## Hf6RhSn2 in P-62m
DFT-r2SCAN results
nearest-neighbour Hf–Rh distance: 2.64 angstrom
nearest-neighbour Hf–Sn distance: 2.99 angstrom

## Sr2PtGe3 in Fmmm
DFT-r2SCAN results
N(E_F) with SOC: 0.34 per eV per atom

## CaTi3O(PO4)3 in P21/m
r2SCAN+U results
EFG V_zz (Ca): -1.77 ×10²¹ V/m²
electric field gradient asymmetry η at the calcium nucleus: 0.81
absolute value of the nuclear quadrupole coupling constant of calcium: 1.75 MHz
frequency of the uppermost Ca NQR line: 0.348 MHz

## Pu3IBr7 in Cm
DFT-HSE06 results
calculated bandgap energy: 0.0 eV

## LuCm3V4O16 in C222
DFT-r2SCAN results
Cm 5f electron count per atom (filled states): 7.1
occupied Cm 5f band center relative to the VBM: -0.49 eV
number of electrons in occupied 3d states per V atom: 2.9
vanadium 3d band centre (filled states only, valence band top at zero): -3.78 eV
number of electrons in occupied 2p states per O atom: 4.8
oxygen 2p band centre (filled states only, valence band top at zero): -2.77 eV

## Na2NpTaN4 in P2/m
r2SCAN shifted to the HSE06 gap results
calculated offset of the absorption onset above the band gap: 0.32 eV
energy at which direct absorption first reaches 10 per micrometre: 2.35 eV
absorption coefficient at 589 nm from direct transitions: 0.00 per μm
photovoltaic efficiency limit of a 0.5 μm film from direct optical transitions: 14.0 %

## Ba2Pd4InGe3 in P-4m2
DFT-r2SCAN results
PDOS(E_F) of barium 5d orbitals per eV per atom of Ba: 0.64
PDOS(E_F) of palladium 4d orbitals per eV per atom of Pd: 0.33
PDOS(E_F) of indium 5s orbitals per eV per atom of In: 0.062
PDOS(E_F) of indium 5p orbitals per eV per atom of In: 0.83
PDOS(E_F) of germanium 4s orbitals per eV per atom of Ge: 0.053
PDOS(E_F) of germanium 4p orbitals per eV per atom of Ge: 0.82

## Y2PtAu3 in Pmm2
DFT-r2SCAN results
nearest-neighbour Au–Au distance: 2.66 angstrom
nearest-neighbour Pt–Au distance: 2.68 angstrom
nearest-neighbour Y–Pt distance: 2.94 angstrom
nearest-neighbour Y–Au distance: 3.02 angstrom

## RbK2GdTa2O8 in P-3m1
DFT-r2SCAN results
conduction-band density-of-states effective mass: 0.37 m_e
electron effective density of states (Nc) at room temperature: 5.6e+18 cm⁻³
energy of the next same-spin conduction band above the lowest conduction band: 0.17 eV
energy of the opposite-spin conduction band minimum above the CBM: 0.05 eV
effective hole mass: 6.5 m_e
DOS effective mass m*_DOS (holes): 13 m_e

## Ti4Fe2In5 in P2/m
DFT-r2SCAN results
elastic constant C11: 175 GPa
elastic constant C12: 50.5 GPa
elastic constant C13: 55.0 GPa
elastic constant C22: 169 GPa
elastic constant C23: 50.5 GPa
elastic constant C33: 180 GPa

## Ho2S3 in P21/m
DFT-r2SCAN results
elastic constant C46: 0.0 GPa

## HfZr4C4 in I4/m
DFT-r2SCAN results
reflectivity (450 nm): 41 %
reflectivity (550 nm): 45 %
reflectivity (633 nm): 45 %
reflectivity (650 nm): 46 %